crystal  symmetry  system  functional  remark  e²qQ/h of ⁴⁷Ti [MHz]
anatase TiO2  I41/amd  Co on Ti's site, charge -1, spin 2, about Cs symmetry, nucleus: Ti with 6 O at 1.92 to 1.99 Å, 3.7 Å from the atom with the most spin  r2SCAN on HSE06 geometries  not checked against measurements  -2.80